compound; space group; case; theory; result
KBaSc2O6; P4/mmm; -; DFT (LDA); density of states within about 0.2 eV of the Fermi level 1.293 states/eV per atom
Ga2AlBSb4; P3m1, trigonal; ε_biax = -1% in the (0001) plane; rev-vdW-DF2; "density of states within about 0.2 eV of the Fermi level 0.047 states/eV per atom; energy relative to the unstrained cell 2.027 meV/atom; mean in-plane stress, positive in tension -1.240 GPa"
YCoSi; P4/nmm, tetragonal; -; r2SCAN+SOC; "density of states within about 0.2 eV of the Fermi level 0.529 states/eV per atom; largest spin moment on one atom 0.175 μB; largest orbital moment on one atom, in size 0.003 μB"
CsKO2Cl; Cm, monoclinic; constrained to the CsRbO2Cl lattice; DFT-r2SCAN; density of states within about 0.2 eV of the Fermi level 1.889 states/eV per atom